Calculated properties

Ca4Ti4GeSi3O20 (#1) by r2SCAN shifted to the HSE06 gap => RI (589 nm, ⊥ bc plane) 1.94, nc(589 nm) 1.95, refractive index along the b axis at 589 nm 2.11
FeTi3S6 (#163) by r²SCAN => magnetic moment per atom 0.00 μB per atom [lab value: FeTi3S6 (phase not stated): saturation moment per atom = 0.21 μB (saturation moment, per intercalated metal atom)]